Simulation summary

Mg1 Pt1 Te1 (F-43m, No. 216) / revTPSS / density of states within about 0.4 eV of the Fermi level: 0.176 states/eV per atom
Ge4 Ni1 Ru1 (Fmmm, No. 69), neutral ruthenium monovacancy (VRu), periodic cell with 24 atoms / GAM / density of states within about 0.4 eV of the Fermi level: 0.424 states/eV per atom
Mg2 O8 Zr3 (C2/m, No. 12), substitutional antimony impurity at the zirconium site (SbZr) (site 2 of 2), 1/6 substitution / DFT-HSE06 (remark: doubtful: it includes the strain energy of another functional's geometry) / substitution energy: 7.78 eV
C1 N6 Ti7 (C2/m, No. 12), neutral titanium monovacancy (VTi) (site 3 of 4), periodic cell with 42 atoms / optB86b-vdW / density of states within about 0.4 eV of the Fermi level: 0.338 states/eV per atom
C3 Sc2 W2(001) surface (C2/m, No. 12), 10.3 Å thick layer / DFT-HSE06 (remark: doubtful: it includes the strain energy of another functional's geometry) / surface energy: 2.42 J/m2
Co3 Pd3 V4 (Pm, No. 6) / PET-OMat-S (machine-learned potential) / energy of mixing from V2Co3 and V2Pd3 in the Cmcm structure: 63.25 meV/atom
Cu2 Sn1 (P4/nmm, No. 129), substitutional gallium impurity at the tin site (GaSn), 1/8 substitution / DFT-HSE06 / density of states within about 0.4 eV of the Fermi level: 0.261 states/eV per atom
In1 Mg2 Na1 Se4 (I-42m, No. 121) / BEEF-vdW / hole mass (harmonic mean over directions): 0.615 m_e
Ir1 Li1 O6 Sr3 (R-3c, No. 167), substitutional ruthenium impurity at the iridium site (RuIr), 1/4 substitution / TM / density of states within about 0.4 eV of the Fermi level: 0.286 states/eV per atom / spin polarisation near the Fermi level: -68.18 % / net spin moment of the cell: 9 μB / largest spin moment on one atom: 1.885 μB
Br2 F1 Y1 (Immm, No. 71), two-dimensional (2D) nanosheet, thickness of 3 layers / rev-vdW-DF2 / ionization energy: 7.57 eV
Al8 C3 N4 (R-3m, No. 166), substitutional copper impurity at the aluminum site (CuAl) (next to 1 C and 3 N), 1/24 substitution / DFT-HSE06 / density of states within about 0.4 eV of the Fermi level: 0.080 states/eV per atom / spin polarisation near the Fermi level: -34.58 % / net spin moment of the cell: 2.136 μB / largest spin moment on one atom: 0.555 μB
Ba1 O6 Pb1 Sn2 (Pmm2, No. 25), neutral interstitial barium (Baᵢ), 40 atoms per supercell, pure elements as reference / WC (remark: doubtful: it includes the strain energy of another functional's geometry) / formation energy: 4.18 eV
Al1 Ga1 Li2 Se3 Te1 (P1, No. 1) / PET-OMat-S (machine-learned potential) / formation energy: -0.92 eV/atom
B1 Mg1 O3 Rb1 (P2₁3, No. 198), neutral lithium interstitial defect (Liᵢ), 24 atoms per supercell, pure elements as reference / DFT-r2SCAN / formation energy: 1.67 eV
Hg1 Te6 Zn5 (P-4m2, No. 115), neutral zinc monovacancy (VZn) (site 2 of 3), 24 atoms per supercell, pure elements as reference / r2SCAN+D3(BJ)-ATM / formation energy: 2.69 eV
Al1 In1 Se2 (P-1, No. 2) / PET-MAD-S 1.6 (machine-learned potential) / bulk modulus: 18 GPa
Sb1 Ta1 Ti1(001) surface (I4/mmm, No. 139), 7.1 Å thick layer / PBEsol+DMFT / largest lasting moment of a d shell in the paramagnet: 0.286 μB / largest instantaneous moment of a d shell: 1.675 μB / mass enhancement of the quasiparticles: 1.252
LiRaAgAs2 (I-4m2), (100) surface, 9.2 Å film / DFT-r2SCAN / surface energy: 0.76 J/m2
Nb8 Ru1 (I4/mmm, No. 139) / DFT-PBEsol / bulk modulus: 201 GPa
Ge4 Ni2 Pd1 Pt1 (Pm, No. 6) / DFT-r2SCAN / mean distance from Ge to its 6 nearest neighbours: 2.501 Å
RuAl2 (Fddd), (010) surface, 8.0 Å film / DFT-r2SCAN / surface energy: 2.58 J/m2
L-Mg₂NF / SevenNet-l3i5 (machine-learned potential) / formation energy: -1.83 eV/atom
Ti4MoBi (C2/m), (010) surface, 6.8 Å film / DFT-r2SCAN / calculated band gap: 0.00 eV
Al4 As3 N1 (C2, No. 5), neutral hydrogen interstitial defect (Hᵢ), 48 atoms per supercell, pure elements as reference / DFT-PBEsol / formation energy: -0.42 eV
Hf1 Ta2 Te6 (C2/m, No. 12), two-dimensional (2D) nanosheet, thickness of 2 layers / HSE06+D3(BJ) / calculated band gap: 0.00 eV
In1 Sb1 Se1, substitutional tellurium impurity at the antimony site (TeSb) (site 2 of 2) in a sheet, 1/12 substitution / DFT-HSE06 (remark: doubtful) / work function: 3.75 eV
H6 Rb3 Rh1 (Fm-3m, No. 225), substitutional cesium impurity at the rubidium site (CsRb) (6-fold site), 1/12 substitution / DFT (LDA) (remark: doubtful: it includes the strain energy of another functional's geometry) / substitution energy: 0.18 eV
C2NH8Br (P21/m), Se substituting for Br, 1 in 4 / DD-RSH-CAM (remark: doubtful) / calculated widest gap near the Fermi level: 3.852 eV
Mg1 Nb2 Rh3(101) surface (P4/mmm, No. 123), 11.2 Å thick layer / vdW-DF3-opt2 (remark: doubtful: it includes the strain energy of another functional's geometry) / surface energy: 2.33 J/m2
Zr6AlC4 (P21/m), neutral Al vacancy, 44-atom cell / DFT-PBEsol / density of states within about 0.4 eV of the Fermi level: 0.421 states/eV per atom
Al4 As8 Ga3 In1 (C2, No. 5), neutral aluminum on the gallium site (AlGa) (site 1 of 2), 32 atoms per supercell, pure elements as reference / DFT-PBEsol / formation energy: -0.27 eV
Ir2 Ni1 Ru3(11-20) surface (P3m1, No. 156), 8.1 Å thick layer / DFT-r2SCAN / density of states within about 0.2 eV of the Fermi level: 1.369 states/eV per atom